First-principles data

crystal, case, method, remark, ²⁹Si isotropic hf coupling (A_xx + A_yy + A_zz)/3 [MHz], anisotropic part b of the silicon-29 hyperfine interaction (where A∥ = a + 2b) [MHz]
4H-silicon carbide, "Si-on-C antisite defect paired with vanadium replacing Si, 4H polytype, charge 0, spin 1/2, on the quasi-cubic site of C and the quasi-cubic site of Si, about C1 symmetry, nucleus: Si with 3 Si at 2.18 to 2.19 Å and 1 V at 2.28 Å, part of the defect, 2.28 Å from the atom with the most spin", HSE, the isotropic part lacks core polarization, 48.5, 1.07